Calculated properties

At the r2SCAN level, ordered YSe₀.₂S₀.₈ (C2/m, No. 12) shows an ε″ (interband, 3 eV) of 1.3 and an ε″ (interband, 5 eV) of 3.6.